Simulation summary

According to r²SCAN, the (11-22) face of C40 NbSi2 has a specific surface energy of 2.22 J/m². At the r²SCAN level, the (11-2) face of MgNiAl3 [P21/m, no. 11] (spin-restricted) shows a specific surface energy of 1.14 J/m². According to r²SCAN, the (0001) face of Nb2Mn3Ir [P63/mmc, no. 194] has a specific surface energy of 2.51 J/m². At the r²SCAN level, the (21-30) face of Hf6RuSb2 [P-62m, no. 189] shows a specific surface energy of 1.67 J/m².